Computed values

formula  symmetry  case  method  calculated band gap [eV]  experiment
Mg<sub>6</sub>Cd<sub>2</sub>S<sub>7</sub>Se  Cm  -  DFT-PBEsol  2.23  -
Ni3Cu3Sn2  R3m  at 4.5 GPa  DFT-PBEsol  0.00  -
Ta<sub>2</sub>O<sub>5</sub>  Pmmn  -  HSE06@PBE  4.09  Ta2O5 (phase not stated): band gap = 3.9 eV
ordered Ge<sub>2.5</sub>Si<sub>0.5</sub>N<sub>4</sub>  R-3m  -  mBJ  3.52  -
KLiTaNbO6  R3  -  DFT-r2SCAN  4.38  -
ordered Hf<sub>0.5</sub>Zr<sub>0.5</sub>O<sub>2</sub>  P2<sub>1</sub>  -  PBE0@PBE  6.42  -
IrSi  Pm-3m  using the CoSi cell parameters  PW91  0.00  -
IrPtSi2  P21/m  -1.2% biaxial strain in the (001) plane  DFT-PBE  0.00  -